{"compound": "sinoite (disilicon dinitride oxide)", "system": "phosphorus dopant on a silicon site complexed with a fluorine dopant on an oxygen site (P_Si–F_O), charge -1, spin 1/2, about C1 symmetry, nucleus: F with 1 Si at 1.59 Å, part of the defect, 3.33 Å from the atom with the most spin", "method": "hybrid DFT (HSE06)", "remark": "this charge is never the stable one; in a test radical the isotropic part was over 25% off the all-electron value", "principal ¹⁹F hyperfine value (smallest in size) [MHz]": 1.36, "principal ¹⁹F hyperfine value (middle in size) [MHz]": -1.50, "principal ¹⁹F hyperfine value (largest in size) [MHz]": -1.97, "core-polarization part of the isotropic ¹⁹F hyperfine coupling [MHz]": -0.01}